Calculated properties

crystal  space group  method  remark  result
C20H6F8N6O6  P-1  r²SCAN+rVV10  -  hole effective mass along [1−10] 32 m0
CaCuGe2O6  C2/c  DFT-r2SCAN  -  Cu quadrupolar coupling constant CQ (absolute value) 119 MHz; Cu NQR frequency ν_NQR (highest line) 59.5 MHz; germanium electric field gradient (Vzz) -10.0 ×10²¹ V/m²; Ge quadrupolar asymmetry parameter ηQ 0.86; Ge quadrupolar coupling constant CQ (absolute value) 47.5 MHz; Ge NQR frequency ν_NQR (highest line) 7.42 MHz
Hf4Zr  R-3m  DFT-r2SCAN  -  E_f 0.09 eV/atom
CoIrTaZn  F-43m  DFT-r2SCAN  metallic, and in good metals electrons carry most of the heat  B/G 2.76; longitudinal acoustic velocity 4.84 km s⁻¹; shear wave velocity 2.39 km s⁻¹; average elastic wave velocity vm 2.68 km s⁻¹; characteristic Debye temperature Θ 331 K; minimum lattice thermal conductivity 0.92 W m-1 K-1
La8Sb3SnTe4  R-3m  r²SCAN+rVV10  -  Te 5s-band center vs. EF (occupied states) -12.00 eV; occupation n_5p per Te atom 4.4; Te 5p-band center vs. EF (occupied states) -3.77 eV
In  R-3m  DFT-r2SCAN  -  reflectivity at 450 nm 91 %; reflectivity at 550 nm 92 %; reflectivity at 633 nm 92 %; reflectivity at 650 nm 92 %
B2Ru3U  P6/mmm  DFT-r2SCAN  -  average QTAIM atomic volume of U 18.5 Å^3; average QTAIM atomic volume of Ru 14.6 Å^3; average QTAIM atomic volume of B 7.5 Å^3
CdCl2Hg  R-3m  r²SCAN+rVV10  -  conduction-band density-of-states effective mass 0.41 m0; effective density of states at the conduction band edge at room temperature 6.5e+18 cm⁻³; energy difference between the first and second conduction bands 2.41 eV; effective mass of a hole (m*h) 0.85 m0; valence-band density-of-states effective mass 2.9 m0; effective DOS Nv (T = 300 K) 1.2e+20 cm⁻³